SiGe9 (space group I-4m2), +0.8% uniaxial strain along [110]; GFN1-xTB (tight binding); mean atomic volume: 24.2 Å³/atom
IrGaS (space group Pmn2_1, No. 31); PET-OMat-S (machine-learned potential); mean atomic volume: 16.7 Å³/atom
SrPbP (space group P4/nmm, No. 129), at 4.5 GPa; optB88-vdW; mean atomic volume: 27.9 Å³/atom
Hg2Ge2P3As (space group C2); HSEsol; mean atomic volume: 22.3 Å³/atom
Al2Te5 (space group Cmc2_1, No. 36); r2SCAN+D3(BJ); mean atomic volume: 32.9 Å³/atom
HgInSe (space group P-6m2, No. 187); MACE-MPA-0 (machine-learned potential); mean atomic volume: 36.3 Å³/atom
ScPt5Al2 (space group I4/mmm, No. 139); HSE; mean atomic volume: 15.0 Å³/atom
RbKSb2S4 (space group C2, No. 5); PET-OMat-S+D3(BJ) (machine-learned potential); mean atomic volume: 30.0 Å³/atom